Bi1 F5 O1 Tl2 in #107, cell parameters taken from Cs2BiOF5; GGA-PBEsol; lowest optical phonon at the zone centre (negative if imaginary) -54.09 cm⁻¹
C1 Si1 Ti2 in #194; GGA-PBEsol; lowest optical phonon at the zone centre (negative if imaginary) 122.0 cm⁻¹
SrInClBr2 in P21/m, +2.4% biaxial strain in the (001) plane; r2SCAN meta-GGA; lowest optical phonon at the zone centre (negative if imaginary) 27.54 cm⁻¹; mean electronic relative permittivity 3.473; long-wavelength refractive index (mean over directions) 1.864
Bi1 Fe1 Te1 in #14; PBE0 (remark: doubtful: the cells may differ in a second way, such as a distortion that only some of them made, so their differences needn't come from the stated change); lowest optical phonon at the zone centre (negative if imaginary) 70.77 cm⁻¹
F5 N2 P1 in #1, at a pressure of 3 GPa; SevenNet-l3i5+D3(BJ) (machine-learned potential) (remark: doubtful: it relaxed to a cell whose proportions differ from the given one's by over 8%); lowest optical phonon at the zone centre (negative if imaginary) 50.78 cm⁻¹
Pb1 Si2 Sn3 in #44, (100) in-plane biaxial strain of +2.4%; GGA-PBEsol; lowest optical phonon at the zone centre (negative if imaginary) 30.20 cm⁻¹
K1 O2 Sc1 in #194; GGA-PBEsol; lowest optical phonon at the zone centre (negative if imaginary) 78.71 cm⁻¹; mean electronic relative permittivity 3.939; long-wavelength refractive index (mean over directions) 1.985; birefringence (extraordinary less ordinary index) -0.180
strontium aluminum tantalate (Sr2AlTaO6) in #12; GGA-PBEsol (remark: doubtful: the cell may not be fully relaxed); lowest optical phonon at the zone centre (negative if imaginary) -44.91 cm⁻¹
Al1 H1 P1 Rb1 in #186, (0001) in-plane biaxial strain of -1.5%; HSE06 hybrid DFT; lowest optical phonon at the zone centre (negative if imaginary) 61.87 cm⁻¹
F2 Se1 Th1 in #59; HSE06 hybrid DFT; lowest optical phonon at the zone centre (negative if imaginary) 70.67 cm⁻¹
silicon arsenide (SiAs) in #107, cell parameters taken from GeAs; GAM; lowest optical phonon at the zone centre (negative if imaginary) 112.0 cm⁻¹
CaLa2VO6 in R-3; GGA-PBEsol; lowest optical phonon at the zone centre (negative if imaginary) 92.03 cm⁻¹
Br6 In1 Na2 Sc1 in #146; r2SCAN meta-GGA; lowest optical phonon at the zone centre (negative if imaginary) 37.29 cm⁻¹; mean electronic relative permittivity 3.680; long-wavelength refractive index (mean over directions) 1.918
MgBe5S2Te4 in P3m1, -1.5% uniaxial strain along [0001]; CHGNet 0.3.0+D3(BJ) (machine-learned potential); lowest optical phonon at the zone centre (negative if imaginary) 14.38 cm⁻¹
C2 Ga2 Mo3 Zr1 in #156; SevenNet-l3i5 (machine-learned potential); lowest optical phonon at the zone centre (negative if imaginary) 59.14 cm⁻¹
Ru3 Si4 W1 in #146, [11-20], [1-100] shear strain component = +0.75%; r2SCAN meta-GGA; lowest optical phonon at the zone centre (negative if imaginary) 139.1 cm⁻¹